Calculated properties

Compound; Space group; Method; Remark; Heat of formation [eV/atom]
GaAl3Ta4B4; Cm, monoclinic; SCAN; doubtful: it includes the strain energy of another functional's geometry; -0.47